DFT results

1. tetragonal NdOI (P4/nmm): hybrid DFT (HSE06) magnetization M 1.00 Bohr magnetons per atom
2. In4AsN3 (P-43m): DFT (LDA) cell volume per atom 17.9 A^3/atom
3. hcp Os, Ir substitutional (Ir_{Os}), sublattice concentration 1/36: RPBE (remark: doubtful: it includes the strain energy of another functional's geometry) substitution energy -0.05 eV
4. rhombohedral zirconium tantalum carbide (ZrTaC2) (R-3m), neutral Zr-on-Ta antisite defect (Zr_{Ta}), 28-atom cell, chemical potentials of the pure elements: DFT (r2SCAN) energy of formation -0.47 eV
5. rock-salt PbS(001) (Fm-3m), film thickness 8.8 Å: DFT-PBEsol ionization potential 4.42 eV [expt.: PbS (Fm-3m): ionisation energy 5 eV (photoemission threshold)]
6. rhombohedral BaTiO3: HSEsol calculated largest energy gap near the Fermi level 4.041 eV, calculated HOMO-LUMO gap 4.041 eV [expt.: BaTiO3 (tetragonal, P4mm): band gap 3.3 eV]
7. CaPbF4 (P21/m): DFT-PBEsol unit cell dimension a 6.204 angstrom, cell length b 3.762 angstrom, c-axis length 7.274 angstrom, volumetric mass density 6.340 g/cc, mean distance to the closest neighbouring atom 2.328 angstrom, cell angle beta (conventional cell) 94.06 °
8. Nb-Ir compound NbIr3, (111)-oriented slab, around 9 angstroms thick, outermost iridium swapped out for rhodium: WC electronic DOS in a window of about ±0.2 eV centered on the Fermi energy 0.856 states/eV per atom
9. FeCo (Cmmm): DFT-PBE unit cell dimension a 2.824 angstrom, cell length b 4.043 angstrom, c-axis length 3.998 angstrom, volumetric mass density 8.353 g/cc, mean distance to the closest neighbouring atom 2.447 angstrom, separation of the closest pair of atoms 2.447 angstrom [expt.: FeCo (wairauite, Pm-3m): density 8.23 g/cm³ (calculated from X-ray cell)]
10. tetragonal lithium beryllium arsenide (LiBeAs) (P4/nmm): DFT (LDA) unit cell dimension a 3.686 angstrom, c-axis length 6.085 angstrom, volumetric mass density 3.651 g/cc, mean distance to the closest neighbouring atom 2.398 angstrom, separation of the closest pair of atoms 2.298 angstrom [expt.: a = 3.749, c = 6.219 Å (ZrSiS type, single crystal, X-ray diffraction), density 3.41 g/cm³ (ZrSiS type, single crystal)]
11. trigonal SnGe2SeTe2 (P3m1), Te-site Cl (Cl_{Te}) (3-fold site), sublattice concentration 1/8: revTPSS calculated largest energy gap near the Fermi level 0.207 eV, calculated HOMO-LUMO gap 0.000 eV
12. orthorhombic indium gallium aluminum arsenide (InGaAlAs3) (Imm2), neutral Ga vacancy (V_{Ga}), 30 atoms per supercell: PBE+D3 (remark: doubtful) net spin magnetisation per cell 0.408 Bohr magnetons, maximum local spin moment 0.101 Bohr magnetons
13. zinc-blende MgS: DFT-PBE calculated energy band gap 3.38 eV
14. InScO3 (R3c): DFT-PBEsol reciprocal of the direction-averaged inverse hole effective mass 1.847 m_0, G_H 70.69 GPa, Hill-averaged Young's modulus 187.0 GPa, elastic constant C11 294.8 GPa, elastic constant C12 154.0 GPa
15. rock-salt GdN: DFT-PBEsol unit cell dimension a 4.924 angstrom, volumetric mass density 9.525 g/cc, mean distance to the closest neighbouring atom 2.462 angstrom, separation of the closest pair of atoms 2.462 angstrom [expt.: a = 4.97 Å (fcc), density 9.1 g/cm³ (cubic, theoretical density)]
16. InGa5Se4S2, ultrathin sheet: DFT (LDA) (remark: doubtful) ionization potential 5.99 eV